{"compound": "K2C2O4·H2O", "space_group": "C2/c", "method": "DFT-r2SCAN", "high-frequency dielectric constant": 2.27, "ionic part of the relative permittivity": 2.95, "real part of the refractive index": 1.51, "optical anisotropy Δn": 0.112, "sub-gap reflectivity R": 0.041, "electronic contribution to the polarizability [Å³ per formula unit]": 9.89}
{"compound": "Ag3(PF6)F2", "space_group": "C222", "method": "DFT-HSE06", "high-frequency dielectric constant": 2.32, "real part of the refractive index": 1.52, "optical anisotropy Δn": 0.035, "sub-gap reflectivity R": 0.043, "electronic contribution to the polarizability [Å³ per formula unit]": 13.1}